First-principles data

When perovskite BaZrO₃ with 1 substitutional Zn_Zr and 1 V_O in 8 formula units (stress-free monoclinic Cm phase, most stable ordering found, pseudocubic frame with a ≤ b ≤ c) is calculated with r²SCAN+rVV10 (remark: not checked against measurements; its symmetry isn't settled), the lattice constant a is 4.175 angstrom, the unit-cell dimension b is 4.175 angstrom, the cell parameter along the c axis is 4.193 angstrom, the V_cell/Z is 73.08 Å3 and the ⟨B–X–B⟩ angle (B = octahedral cation, X = bridging anion) is 175.6 °.